monoclinic HfO2 (#14), Al_Hf-Nb_Hf associate, charge -1, spin 1/2, about C1 symmetry, nucleus: Hf with 7 O at 2.04 to 2.26 Å, 3.47 Å from the atom with the most spin by PBEsol on HSE06 geometries (remark: hardly checked against measurements for such a metal; the isotropic part lacks core polarization) → ¹⁷⁷Hf Fermi contact hyperfine interaction 8.91 MHz, axial part (A∥ − A_iso)/2 of the ¹⁷⁷Hf hyperfine tensor -0.18 MHz